Computed values

| Crystal | Case | Theory | Remark | Thermodynamic charge-state transition energy (0/-1) measured from the valence band top of 4H-SiC [eV] | Thermodynamic charge-state transition energy (-1/-2) measured from the valence band top of 4H-SiC [eV] |
|---|---|---|---|---|---|
| Si on C's site near the interface of nitrided SiO2 on the polar faces of 4H-SiC | 0.4 Å into the 4H-SiC from interface 2, the C face, (000-1), of 4H-SiC against nitrided SiO2, at a site bonded to 1 O + 3 Si | DFT-r2SCAN | one site in one model; one charge is only metastable; a charge may be bound only by the small cell; the same calculation in HSE06 missed its lab check | 3.15 | 3.48 |